{"formula": "monoclinic ZrO2", "sg": "P21/c", "case": "(001) surface, 7.8 Å film", "lab value": "ZrO2 (monoclinic, P21/c): mean surface energy = 3.4 J/m² (surface enthalpy, anhydrous surface, averaged over facets, calorimetry on nanoparticles)", "xc": "PET-OMAD-S (machine-learned potential)", "surface energy [J/m^2]": 1.44}
{"formula": "CdZnS2", "case": "(11-20) film, about 8 Å thick (on the ordered crystal's own axes), with Te for the outermost S", "xc": "DFT-PBEsol", "EA [eV]": 3.66}
{"formula": "CoF₄Li", "sg": "P2₁/c, no. 14", "case": "(010) surface, 7.2 Å thick film", "xc": "PBE+U", "remark": "not the ground state; doubtful", "EA [eV]": 6.83}
{"formula": "GeO₈SiSn₂", "sg": "P2, no. 3", "case": "neutral antisite Ge on the Si sublattice, 48-atom supercell, elemental reference states", "xc": "r2SCAN+D3(BJ)-ATM", "formation energy [eV]": 3.02}